First-principles data

crystal	symmetry	system	functional	remark	specific surface energy [J/m2]
Pd3Ni	C2/c	(001)-oriented surface, film thickness 4.4 Å	r²SCAN	doubtful: it includes the strain energy of another functional's geometry	1.51